formula	symmetry	case	method	remark	result
amorphous 1:1:2 indium-gallium-zinc oxide	-	O atom (bonded to 2 In, 1 Ga and 1 Zn; 2.99 Å from the defect) at an O vacancy holding one H (charge -1; as H on metal; the missing O was bonded to 1 In, 1 Ga and 2 Zn; nearest metals In at 1.7 Å, In at 2.1 Å, Zn at 2.2 Å, Ga at 2.7 Å and Zn at 3.2 Å)	HSE06 on r2SCAN geometries	such values missed their lab check; a learned potential made the glass; metals trap two of the electrons, and in HSE06 such forms are almost never as stable as charge +1; includes a lasting rearrangement of the glass	¹⁷O quadrupolar coupling constant C_Q -2.89 MHz
gas-phase dissociation SiMe3(NHMe) → SiMe3 + NHMe	-	-	r2SCAN-D4//ωB97X-D3(BJ)	not checked against measurements	bond dissociation energy (BDE) at 0 K 4.00 eV
the reaction C2H2* → CHC* + H* on Ni/Si-terminated NiSi(111)	-	-	harmonic transition-state theory on rev-vdW-DF2	this method missed its lab check on barriers	log10 k$_f$(200 °C) in s⁻¹ -4.7; log10 k$_f$(300 °C) in s⁻¹ -1.5; log10 k$_f$(400 °C) in s⁻¹ 0.7; common logarithm of the rate constant of the back reaction in s⁻¹ per site, at 300 °C and unit coverages 3.6; log10 of the reactive uptake coefficient per gas-surface collision at T = 300 °C 0.0
zincblende zinc monosulfide	#216	vacancy–H defect pair (Vac$_{\mathrm{S}}$–H$_{\mathrm{i}}$), lowest-energy structure taken separately for each charge	DFT-r2SCAN	not checked against measurements	P$_{min}$ (q = +1, E$_F$ at VBM), lowest principal value of the elastic dipole tensor P$_{ij}$ (P > 0 for expansion) -3.0 eV; elastic dipole tensor, middle principal component, q = +1, E$_F$ at VBM, positive if the defect expands the lattice 2.6 eV; largest principal value of the elastic dipole tensor in charge state +1 with the Fermi level at the VBM (positive for lattice expansion) 3.4 eV
Cu(100), with half a layer of Cl in fourfold hollows (c(2×2))	-	reaction Cl* + H2 → H* + HCl, 1.01 nm² periodic slab model	r2SCAN+rVV10	-	d$_{TS}$(H–Cl) of the bond formed in the reaction 1.44 Å; d$_{TS}$(H–Cu) of the bond formed in the reaction 1.67 Å; interatomic H–H distance at the TS for a bond that breaks 1.17 Å; smallest of the 4 scissile chlorine–copper bond distances at the transition state 2.70 Å; longest chlorine–copper distance in the transition state among the 4 such bonds broken in the reaction 3.32 Å; lower bound on the imaginary frequency of the transition state 218 cm⁻¹
gas-phase dissociation Si(allyl)Cl3⁻ → Si(allyl)Cl2 + Cl⁻	-	-	ωB97M-V//ωB97X-D3(BJ)	not checked against measurements	dissociation energy (T = 0 K) 1.62 eV
isolated neutral K–Cd atom pair	-	lowest electronic state found, relative to the separated-atom limit	scalar-relativistic LDA	not checked against measurements	interaction energy at a separation of 2 Å 4.197 eV; interaction energy at a separation of 2.2 Å 2.325 eV; interaction energy at a separation of 2.4 Å 1.207 eV; interaction energy at a separation of 2.6 Å 0.545 eV; interaction energy at a separation of 2.8 Å 0.157 eV; interaction energy at a separation of 3 Å -0.060 eV
*CH$_3$CH(CH$_3$)NCH$_2$ → *CH$_3$CH(CH$_3$)NCH + *H on CoSi$_2$(111) (Si-terminated)	-	-	r2SCAN+rVV10//rev-vdW-DF2	the same calculation in rev-vdW-DF2 missed its lab check	activation energy (E$_a$) relative to the adsorbed reactant state 0.62 eV; apparent activation energy relative to the gas-phase reactant -1.16 eV